Compound & System & Method & Remark & Result \\
\hline
180° domain wall parallel to (31-40) in ZnSe (wurtzite, P6_3mc) & an IDB* with a kink every 3½ cells, whose step moves those kinks & r2SCAN+rVV10 & not checked against measurements; small changes of the gap are unreliable & calculated band gap Eg (of a single domain, on the supercell's k-mesh) 1.94 eV; calculated band gap Eg (with the walls, on the supercell's k-mesh) 1.97 eV; valence band edge relative to the single-domain value -0.01 eV; conduction band edge relative to a single domain's 0.03 eV \\
perovskite-structured CaTiO₃ & (111) film clamped to the lattice of SrRuO3, space group Pc & r2SCAN+rVV10 & not checked against measurements & calculated band gap Eg 2.96 eV \\
polar orthorhombic (Pca21) Hf0.5Zr0.5O2 with Mg on 6.25% of the cation sites and compensating vacancies on 3.12% of the O sites & (001) film at 0% biaxial strain, one quasi-random Hf15Zr15Mg2O62 cell & HSE06 on r2SCAN+rVV10 geometries & not checked against measurements & calculated band gap Eg (counting any defect levels) 5.38 eV \\
wurtzite Zn₀.₆₇Mg₀.₃₃O in which Na replaces 4.17% of the cations and 2.08% of the O sites are left vacant for charge compensation & stress-free, one quasi-random Zn30Mg16Na2O47 cell, uniform polarization reversal through the layered hexagonal structure & HSE06 on r2SCAN+rVV10 geometries & - & calculated band gap Eg (at the transition state) 3.11 eV \\
charge-compensated Pb-doped tetragonal Hf₀.₅Zr₀.₅O₂ (P42/nmc) with Pb on 3.12% of cation sites and vacancies on 1.56% of O sites & stress-free, one quasi-random Zr16Hf15PbO63 cell & HSE06 & not checked against measurements; the tetragonal cell is distorted, and is tetragonal only on average & calculated band gap Eg (counting any defect levels) 4.59 eV \\
(Y, H) co-doped anatase TiO₂ (1 Y_Ti + 1 H_i in 8 f.u.) & lowest arrangement found, stress-free, space group P1 & r2SCAN+rVV10 & not checked against measurements & calculated band gap Eg 2.63 eV \\
antipolar orthorhombic HfO₂ (Pbca) with 12.5 cat.% Y, 6.25 cat.% Ge and charge-compensating oxygen vacancies (3.12% of O sites) & stress-free, one quasi-random Hf26Y4Ge2O62 cell & r²SCAN & not checked against measurements & calculated band gap Eg (counting any defect levels) 4.26 eV \\
polar orthorhombic (Pca21) HfO2 with Ga on 12.5% of the cation sites and Nb on 12.5% of the cation sites & stress-free, one quasi-random Hf24Ga4Nb4O64 cell, lowest unconstrained path found for polarization reversal in 32 formula units & HSE06 on r2SCAN+rVV10 geometries & the saddle is unconfirmed & calculated band gap Eg (at the transition state) 4.83 eV \\